Computed values

Calculations on UTiO₅ (space group C2/c) with HSE06 yield a calculated least direct gap of 3.54 eV, a calculated band gap with spin-orbit coupling of 3.18 eV and a calculated least direct gap with spin-orbit coupling of 3.18 eV.
Calculations on RbAgIBr6 (space group Imm2) with HSE06 yield a calculated least direct gap of 1.28 eV.